Calculated properties

Zn GB diffusion in fcc Cu (along the Σ3(111)[1-10] STGB); RPBE (remark: the same calculation in r2SCAN missed its lab check); energy of the segregated solute minus that at its most stable site in bulk Cu 0.00 eV